[r²SCAN + defect scattering theory] TiSi2 (Fddd), W on the Si site (W_Si), cell axes in order of increasing length a, b, c (remark: not checked against measurements): direction-averaged residual resistivity per atomic percent in the dilute limit = 27.1 μΩ cm per at.%, Δρ0,a/c in the dilute limit = 26.6 μΩ cm per at.%, residual resistivity increase per at.% of defects along [010], dilute limit = 25.7 μΩ cm per at.%, residual resistivity increase per at.% of defects along [001], dilute limit = 29.1 μΩ cm per at.%